When an O atom (bonded to 1 In, 1 Ga and 1 Zn; 2.56 Å from the defect) at interstitial H (charge -1; as a hydroxyl; nearest metals Ga at 2.6 Å, In at 2.7 Å, In at 2.7 Å, In at 2.9 Å and Zn at 3.0 Å) in low-density amorphous InGaZnO4 (5.24 g/cm³) is calculated with HSE06 on r2SCAN geometries (remark: such values missed their lab check; a learned potential made the glass; metals trap two of the electrons, and in HSE06 such forms are almost never as stable as charge +1; includes a lasting rearrangement of the glass), the ¹⁷O quadrupolar coupling constant C_Q is 4.74 MHz.